DFT (PBE) run on NaH4PO5 in P2_1/m finished: CBM effective mass = 0.52 mₑ
DFT (r2SCAN) run on NbRuCuAl in Pmmm, neutral ruthenium vacancy, 32-atom simulation cell finished: mean radial displacement of the defect's first coordination shell (positive outward) = -0.071 Å, largest displacement magnitude among host-lattice atoms = 0.146 Å
DFT (PBEsol) run on AlInPSb in Pmm2 finished: atomic volume = 27.0 Å³ per atom
DFT (PBE) run on FeCo3(110) surface in P4/mmm, 5.3-Å-thick slab finished: WF = 4.56 eV